Compound & Space group & Case & Functional & Remark & Result \\
\hline
Al vacancy on Al-terminated fluorite PtAl2(111) & - & most stable termination, unreconstructed & r²SCAN & not checked against measurements & E_f^eff at 300 °C (relative to stoichiometric bulk) 1.09 eV \\
Si adatom on the Si termination of C49-TiSi2(110) & - & terminating atoms displaced, lowest energy found at the periodicity of the truncated bulk & PBEsol & not checked against measurements; its lowest form is 2 × Si vacancy plus 3 × Si adatom; a lower form of the defect may exist; may not be converged with the cell's size; uses lower magnetic states in which it wasn't relaxed; another, rearranged cut of this plane is lower; this form of the face wouldn't be stable in equilibrium & E_f^eff at 300 °C (relative to stoichiometric bulk) -1.78 eV \\
Al adatom on Al/Ti-terminated L10 TiAl(110) & - & surface reconstruction not considered & RPBE & not checked against measurements; uses lower magnetic states in which it wasn't relaxed & E_f^eff at 300 °C (relative to stoichiometric bulk) 0.98 eV \\
Al6Re & Cmcm & Al monovacancy (VAl) & RPBE & the same calculation in r2SCAN missed its lab check on diffusion in compounds & effective energy of formation of the defect at 300 °C, stoichiometric crystal 1.09 eV \\
Al adatom on the Al-terminated (100) surface of CsCl-type RuAl & - & most stable termination, unreconstructed & PBEsol & not checked against measurements; uses lower magnetic states in which it wasn't relaxed & E_f^eff at 300 °C (relative to stoichiometric bulk) 2.03 eV \\
Ni2Si & Pnma & Si monovacancy (VSi) & r²SCAN & this method missed its lab check on diffusion in compounds & effective energy of formation of the defect at 300 °C, stoichiometric crystal 0.97 eV \\
V_Al on the Al-terminated D0_22 Al3Nb(001) surface & - & most stable termination, unreconstructed & r²SCAN & not checked against measurements; uses lower magnetic states in which it wasn't relaxed; this ideal face wouldn't be stable in equilibrium & E_f^eff at 300 °C (relative to stoichiometric bulk) -0.25 eV \\
Pd2Si & P-62m & Pd on Si's site paired with one Si vacancy & PBEsol & the same calculation in r2SCAN missed its lab check on diffusion in compounds; the crystal distorts easily, so it may depend on the cell & effective energy of formation of the defect at 300 °C, stoichiometric crystal 3.39 eV \\
Cu vacancy on Al-terminated C2/m CuAl(110) & - & ideally cleaved surface, lowest-energy termination, cell angle β = 125° & RPBE & not checked against measurements; its lowest form is Al vacancy plus Al on Cu's site; a lower form of the defect may exist; may depend on the cell's size; this ideal face wouldn't be stable in equilibrium & E_f^eff at 300 °C (relative to stoichiometric bulk) -0.11 eV \\
Al adatom on Al-terminated θ-CuAl2(110) & - & terminating atoms displaced, lowest energy found at the periodicity of the truncated bulk & PBEsol & not checked against measurements & E_f^eff at 300 °C (relative to stoichiometric bulk) 0.37 eV \\
Al3Li & Pm-3m & Li on Al's site paired with one Al vacancy & RPBE & the same calculation in r2SCAN missed its lab check on diffusion in compounds & effective energy of formation of the defect at 300 °C, stoichiometric crystal 1.05 eV \\
VSi2 & P6222 & interstitial V & RPBE & not checked against measurements & effective energy of formation of the defect at 300 °C, stoichiometric crystal 5.33 eV \\